DFT results

At the RPBE//rev-vdW-DF2 level, the reaction SiH2I2* → SiH2I* + I* on Si-terminated MnP-type RhSi(011) (axes b < a < c) precovered with 4.4 PF3 per nm² (lateral cell area: 1.58 nm²) (remark: it binds differently on the clean surface) shows a ΔΔE_TS (covered − clean, each vs. gas phase) of 1.65 eV.